Simulation summary

| Formula | Space group | System | Method | Remark | Result |
|---|---|---|---|---|---|
| Si | Fd-3m | interstitial Ru at the perfect 60° dislocation, Burgers vector 1/2⟨110⟩, line along ⟨110⟩, glide plane (111), core structure: glide set, with a 5/7 ring and its core atoms paired along the line, one defect per 15.4 Å of line | HSE06 on r2SCAN geometries | the same calculation in r2SCAN missed its lab check | binding energy to the dislocation (positive = attractive) at a Fermi level 0.23 eV above the VBM 0.98 eV; binding energy to the dislocation (positive = attractive) at a Fermi level 0.73 eV above the VBM 0.98 eV |
| gallium monoarsenide | F-43m, No. 216 | As vacancy at the As-core Lomer dislocation, Burgers vector 1/2⟨110⟩, line along ⟨110⟩, glide plane (001), core structure: 5/7 ring, one defect per 16.0 Å of line | HSE06 on r2SCAN geometries | the same calculation in r2SCAN missed its lab check in Si; includes the potential of a charged line, which depends on the cell; the crystal between the cell's cores is strongly sheared | binding energy to the dislocation (positive = attractive) at a Fermi level 0.28 eV above the VBM 1.39 eV; binding energy to the dislocation (positive = attractive) at a Fermi level 0.69 eV above the VBM 1.72 eV |
| indium monophosphide | F-43m, No. 216 | Sn substituting for In at the P core of a 90° Shockley partial, Burgers vector 1/6⟨112⟩, line along ⟨110⟩, glide plane (111), core structure: glide set, with the double-period reconstruction, one defect per 16.7 Å of line | dielectric-dependent r2SCAN hybrid on r2SCAN geometries | the same calculation in r2SCAN missed its lab check in Si; only the best place tried, as it's hardly bound or is repelled; includes the potential of a charged line, which depends on the cell | defect–dislocation interaction energy at defect charge q = +1, with attraction counted as positive -0.02 eV |